First-principles data

## a free-standing (111) film of 5 cation layers cut from monoclinic (P21/c) Hf0.5Zr0.5O2, Hf and Zr in alternate planes, with 4 H2O taken up on each face per 49 Å² cell
r2SCAN+rVV10 results
remark: not checked against measurements; sensitive to the arrangement of H
effective coordination number (ECoN) of cation layer 1 from the higher-vacuum-level surface: 6.7
effective coordination number (ECoN) of cation layer 2 from the higher-vacuum-level surface: 6.7
effective coordination number (ECoN) of cation layer 3 from the higher-vacuum-level surface: 6.7
effective coordination number (ECoN) of cation layer 4 from the higher-vacuum-level surface: 6.7
effective coordination number (ECoN) of cation layer 5 from the higher-vacuum-level surface: 6.7

## freestanding HfO₂ membrane with (011) faces and 8 cation layers, derived from the polar oIII polymorph (Pca2_1), polar axis c, with 2 H2O taken up on each face per 37 Å² cell
r2SCAN+rVV10 results
remark: not checked against measurements
effective coordination number CN_eff for cation plane 1, starting from the surface with positive polarization charge: 6.3
effective coordination number CN_eff for cation plane 2, starting from the surface with positive polarization charge: 6.9
effective coordination number CN_eff for cation plane 3, starting from the surface with positive polarization charge: 6.4
effective coordination number CN_eff for cation plane 4, starting from the surface with positive polarization charge: 6.5
effective coordination number CN_eff for cation plane 5, starting from the surface with positive polarization charge: 6.4
effective coordination number CN_eff for cation plane 6, starting from the surface with positive polarization charge: 6.7